DFT results

Q: What does HSE06 give for an In-vacancy defect near the interface of pseudomorphically strained In0.5Ga0.5As on InP(001) (0.8 Å into InP from interface 1, local environment 2 As + 2 P) (remark: one site in one model; the defect moves or rebonds away from this site; this method missed its lab check)?
A: The isotropic Ga-69 hyperfine coupling of the atom with the most spin (charge state 0) is 1962.2 MHz.